DFT results

Within DFT (PBEsol), InGaAl2N4 (space group P3m1) (uniaxially strained by -0.5% along [1-100]) is found to have a harmonic mean of the directional hole effective masses of 0.678 mₑ, an E_strain of 0.252 meV per atom and a longitudinal stress in uniaxial tension (+) or compression (−) of -1.253 GPa.
Within DFT (PBE), HfTiO4 (space group Pmn21) ([001], [010] shear strain component = +2.25%) (remark: doubtful) is found to have a harmonic mean of the directional hole effective masses of 4.195 mₑ.